Simulation summary

Q: What does rev-vdW-DF2 with HSE06 band edges give for a H interstitial defect (H_{i}) in 2H-tungsten diselenide (space group No. 194) (using elemental reference phases for the atomic chemical potentials) (remark: not checked against measurements)?
A: The defect formation energy E^f for a mid-gap Fermi level is 0.86 eV and the energetically most favorable charge state, Fermi level halfway between VBM and CBM is 1 e.